When neutral oxygen at an interstitial site in intermetallic ScMnRh6 in #47 (supercell of 32 atoms) is calculated with HSE, the net spin moment of the cell is 0.001 μB and the largest spin moment on one atom is 4.221 μB.
We ran DD-r2SCANH on a neutral rubidium-site vacancy in Rb2SrCdAs2 (rubidium strontium cadmium arsenide) in #115 (supercell of 24 atoms) and found that its net spin moment of the cell is 1 μB and its largest spin moment on one atom is 0.337 μB.